[PBEsol] barium sulphite in P2₁/m: lowest zone-centre optic mode frequency (negative when imaginary) = 76.88 1/cm, directionally averaged lattice thermal conductivity κ_L at 300 K = 2.252 W/mK, average κ_L at 300 K (isotopically pure) = 2.271 W/mK
[r2SCAN] FeNi2Te4 in C2/m, at 7.5 GPa (remark: without LO-TO splitting): ω_max(Γ) = 240 1/cm
[HSE06+D3(BJ)] ordered SnS₀.₅Te₁.₅ in Cm: volume per atom = 33 Å^3/atom
[PET-MAD-S 1.6 (machine-learned potential)] BaCdIn3 in I-4m2, +2% uniaxial strain along [100], other dimensions held (remark: without LO-TO splitting): ω_max(Γ) = 154 1/cm
[r2SCAN] Cd₃Hg₃S₄Se₂ in P3m1: lowest zone-centre optic mode frequency (negative when imaginary) = 17.31 1/cm
[r2SCAN] InPtAl₅ in P4/mmm: volume per atom = 18 Å^3/atom
[M08-SO] Na2WO4 in Fd-3m: theoretical band gap = 9.1 eV
[r2SCAN+D3(BJ)] Ti₃Se₂S₄ in C2/m, external pressure of 2 GPa (remark: without LO-TO splitting): ω_max(Γ) = 378 1/cm
[PBEsol] ZrAgInSn in Pmmm: enthalpy of formation = -0.3 eV/atom
[PBEsol] Mo₂Co₃Ag in P-6m2, in the Mo₂Co₃Ni lattice (remark: doubtful: the cells may be in different spin or electronic states, so their differences needn't come from the stated change): net magnetization = 0.1 μB/atom
[r2SCAN] MnP-type nickel monosilicide in Pnma, biaxial ε_∥ = +4.5%, (001) plane: DOS within ~0.2 eV of E_F = 0.235 states/eV per atom, E_strained − E_unstrained = 42.22 meV atom⁻¹, mean in-plane stress σ_∥ (positive = tensile) = 11.85 GPa
[SevenNet-0+D3(BJ) (machine-learned potential)] Na2SrSnS4 in I-42m: lowest zone-centre optic mode frequency (negative when imaginary) = 45.55 1/cm